Ca2Bi3 (space group C2/m) by DFT (PBEsol) -> bulk modulus 42 GPa
NaAuS<sub>2</sub>O<sub>8</sub> (space group P2<sub>1</sub>/c), neutral oxygen vacancy defect (Vac<sub>O</sub>) (site 1 of 4), supercell size: 48 atoms by PBEsol0 -> calculated widest gap near the Fermi level 3.660 eV, calculated gap between filled and empty levels 3.660 eV
NaCaIrH<sub>6</sub> (space group F-43m), neutral hydrogen vacancy defect (Vac<sub>H</sub>), supercell size: 72 atoms by r²SCAN+D3(BJ) -> net spin moment of the cell 1 μB, largest spin moment on one atom 0.125 μB
FeIr<sub>7</sub> (space group Fm-3m), neutral hydrogen interstitial (H<sub>i</sub>), supercell size: 32 atoms by DFT (PBEsol) -> density of states within about 0.4 eV of the Fermi level 0.929 states/eV per atom, net spin moment of the cell 0.014 μB, largest spin moment on one atom 2.635 μB
ZrZnInAl (space group Pmmm), neutral antisite indium on the aluminum sublattice (In<sub>Al</sub>), 32-atom simulation cell, with respect to the elemental phases by PET-OMat-S (machine-learned potential) -> formation energy 0.40 eV
GdAuCu<sub>4</sub> (space group F-43m), neutral gold vacancy defect (Vac<sub>Au</sub>), supercell size: 24 atoms by HSE06 hybrid DFT -> density of states within about 0.4 eV of the Fermi level 0.348 states/eV per atom, spin polarisation near the Fermi level -1.54 %, net spin moment of the cell 28.75 μB, largest spin moment on one atom 7.101 μB
stibnite (Sb<sub>2</sub>S<sub>3</sub>) by HSE06 hybrid DFT -> calculated widest gap near the Fermi level 1.829 eV, calculated gap between filled and empty levels 1.829 eV [expt.: band gap = 1.72 eV (orthorhombic, 298 K, direct)]
CaRhSi (space group P4/nmm), (100) slab, film 6.1 angstroms in thickness by DFT-LDA (remark: doubtful) -> density of states within about 0.2 eV of the Fermi level 0.678 states/eV per atom